First-principles data

formula & space group & theory & field gradient Vzz at Ga [10²¹ V/m²] & asymmetry η of the gradient at Ga & quadrupole resonance frequency of ⁶⁹Ga [MHz] & quadrupole coupling of ⁶⁹Ga [MHz] \\
\hline
Cs$_{6}$GaSb$_{3}$ & P2$_{1}$/m & DFT-r2SCAN & 13.24 & 0.12 & 27.44 & 54.73 \\